First-principles data

monoclinic CoPSe in P2₁/c, No. 14 / DFT (r2SCAN) / nearest neighbours (Co–P): 2.21 Å / nearest neighbours (P–Se): 2.34 Å
orthorhombic Ga₄Ir₂ZrY in Amm2, No. 38 / DFT (r2SCAN) / nearest neighbours (Ga–Ga): 2.54 Å / nearest neighbours (Ir–Ga): 2.56 Å / nearest neighbours (Zr–Ir): 2.84 Å / nearest neighbours (Y–Ir): 2.85 Å